Computed values

a-InGaO (In:Ga = 1:2), metal with a share of the trapped electrons at interstitial H (charge -1; with two electrons trapped on metals) by HSE06 on r2SCAN geometries (remark: such values missed their lab check; a learned potential made the glass; some sites aren't minima in HSE06; most sites include a lasting rearrangement of the glass; most sites are probably less stable than at charge +1) -> average absolute value of e²qQ/h (C_Q) for ⁷¹Ga at 19 such sites occupied by gallium 23.6 MHz, minimum magnitude of C_Q(⁷¹Ga) over 19 such Ga sites 13.3 MHz, ⁷¹Ga nuclear quadrupole coupling constant C_Q (largest absolute value, 19 sites with Ga in that position) 38.4 MHz, 1σ scatter in the magnitude of C_Q(⁷¹Ga) over 19 sites occupied by Ga 8.4 MHz
In-Ga-Zn oxide (amorphous, 3:1:2 metal atomic ratio), metal atom (of those within 4 Å) whose 1s level changes most at interstitial H (charge +1) by HSE06 on r2SCAN geometries (remark: such values missed their lab check; a learned potential made the glass; some sites aren't minima in HSE06; some sites include a lasting rearrangement of the glass) -> average absolute value of e²qQ/h (C_Q) for ⁷¹Ga at 7 such sites occupied by gallium 17.5 MHz, minimum magnitude of C_Q(⁷¹Ga) over 7 such Ga sites 8.6 MHz, ⁷¹Ga nuclear quadrupole coupling constant C_Q (largest absolute value, 7 sites with Ga in that position) 27.6 MHz, 1σ scatter in the magnitude of C_Q(⁷¹Ga) over 7 sites occupied by Ga 6.9 MHz, mean absolute value of the quadrupole coupling C_Q of ⁷¹Ga at the 4 sites bonded to 4 O atoms 16.8 MHz, mean absolute value of the quadrupole coupling C_Q of ⁷¹Ga at the 3 sites bonded to 5 O atoms 18.4 MHz